First-principles data

The (001) surface of CsGaS2-mC16 (C2/c) (8.3 Å film) was studied in MACE-MPA-0+D3(BJ) (machine-learned potential), where its surface energy equals 0.53 J/m2.
The (110) facet of L21 VCo₂Sn (4.3 Å thin film) was studied in MACE-MPA-0 (machine-learned potential), where its surface energy equals 1.29 J/m2.
The (101) facet of CuAl2-type FeSn₂ (4.1 Å thin film) was studied in GGA-PBEsol (remark: not the ground state), where its workfunction equals 4.29 eV.
A nanosheet of Co1 I2 (P3̄m1) (2L) was studied in LDA (remark: doubtful), where its workfunction equals 4.55 eV.